[HSE06] hexagonal HfB2: elastic constant C33 = 480.8 GPa, elastic constant C44 = 278.4 GPa, Hill-averaged Poisson ratio = 0.125, polycrystalline longitudinal sound velocity = 7.371 km/s, speed of sound (shear waves, polycrystal) = 4.827 km/s, ΘD (elastic) = 734.1 K [experiment: Poisson's ratio = 0.12 (AlB2 type), Debye temperature = 499 K (calorimetric, low-temperature heat capacity)]
[r2SCAN] trigonal Rh2Ag in P-3m1: elastic constant C33 = 307.7 GPa, elastic constant C44 = 56.22 GPa, Hill-averaged Poisson ratio = 0.316, polycrystalline longitudinal sound velocity = 5.098 km/s, speed of sound (shear waves, polycrystal) = 2.645 km/s, ΘD (elastic) = 358.9 K
[PBEsol] B8 AlP: elastic constant C33 = 192.9 GPa, elastic constant C44 = 44.80 GPa, Hill-averaged Poisson ratio = 0.304, polycrystalline longitudinal sound velocity = 7.644 km/s, speed of sound (shear waves, polycrystal) = 4.053 km/s, ΘD (elastic) = 536.5 K [experiment: AlP (F-43m): Debye temperature = 687 K (300 K)]
[PBEsol] hexagonal CsZnAs in P6_3/mmc: elastic constant C33 = 52.50 GPa, elastic constant C44 = 14.69 GPa, Hill-averaged Poisson ratio = 0.226, polycrystalline longitudinal sound velocity = 3.530 km/s, speed of sound (shear waves, polycrystal) = 2.101 km/s, ΘD (elastic) = 223.2 K
[r2SCAN] FrKAg2Te2 in P-3m1: elastic constant C33 = 28.08 GPa, elastic constant C44 = 12.07 GPa, Hill-averaged Poisson ratio = 0.258, polycrystalline longitudinal sound velocity = 2.824 km/s, speed of sound (shear waves, polycrystal) = 1.613 km/s, ΘD (elastic) = 162.6 K
[WC] rutile RuO2: elastic constant C33 = 566.6 GPa, elastic constant C44 = 114.5 GPa, Hill-averaged Poisson ratio = 0.354
[r2SCAN] hexagonal HfZrB4 in P6/mmm, 1/1 superlattice: elastic constant C33 = 452.0 GPa, elastic constant C44 = 262.8 GPa, Hill-averaged Poisson ratio = 0.129, polycrystalline longitudinal sound velocity = 8.200 km/s, speed of sound (shear waves, polycrystal) = 5.352 km/s, ΘD (elastic) = 808.5 K
[r2SCAN] tetragonal CsRbCd2Sb2 in P4mm: elastic constant C33 = 25.01 GPa, elastic constant C44 = 6.06 GPa, Hill-averaged Poisson ratio = 0.281, polycrystalline longitudinal sound velocity = 2.488 km/s, speed of sound (shear waves, polycrystal) = 1.374 km/s, ΘD (elastic) = 137.9 K
[HSE06] Ti4WRu3 in P4/mmm: elastic constant C33 = 400.0 GPa, elastic constant C44 = 97.18 GPa, Hill-averaged Poisson ratio = 0.295, polycrystalline longitudinal sound velocity = 6.282 km/s, speed of sound (shear waves, polycrystal) = 3.385 km/s, ΘD (elastic) = 459.7 K
[r2SCAN+D3(BJ)] TaPtSe4 in P-3m1, 2 + 2 superlattice: elastic constant C33 = 33.26 GPa, elastic constant C44 = 14.41 GPa, Hill-averaged Poisson ratio = 0.247
[PBEsol] trigonal SrCaMgH6 in P-3m1, 2/2 superlattice: elastic constant C33 = 104.0 GPa, elastic constant C44 = 45.61 GPa, Hill-averaged Poisson ratio = 0.177, polycrystalline longitudinal sound velocity = 6.336 km/s, speed of sound (shear waves, polycrystal) = 3.971 km/s, ΘD (elastic) = 587.5 K
[HSE06] tetragonal NbMo2Al in P4/mmm: elastic constant C33 = 248.1 GPa, elastic constant C44 = 131.4 GPa, highest Gamma-point phonon wavenumber of the calculated cell = 346.7 1/cm, Hill-averaged Poisson ratio = 0.348, polycrystalline longitudinal sound velocity = 6.118 km/s, speed of sound (shear waves, polycrystal) = 2.952 km/s
[PBEsol] trigonal BaMgPH in P3m1: elastic constant C33 = 37.11 GPa, elastic constant C44 = 39.30 GPa, Hill-averaged Poisson ratio = 0.221, polycrystalline longitudinal sound velocity = 4.580 km/s, speed of sound (shear waves, polycrystal) = 2.742 km/s, ΘD (elastic) = 331.0 K
[r2SCAN] hexagonal LaCuSi in P6_3/mmc: elastic constant C33 = 113.3 GPa, elastic constant C44 = 48.69 GPa, Hill-averaged Poisson ratio = 0.267, polycrystalline longitudinal sound velocity = 5.031 km/s, speed of sound (shear waves, polycrystal) = 2.836 km/s, ΘD (elastic) = 337.7 K
[PBEsol] anti-CdI2-type Ta2C: elastic constant C33 = 522.4 GPa, elastic constant C44 = 137.6 GPa, Hill-averaged Poisson ratio = 0.269, polycrystalline longitudinal sound velocity = 5.571 km/s, speed of sound (shear waves, polycrystal) = 3.132 km/s, ΘD (elastic) = 434.6 K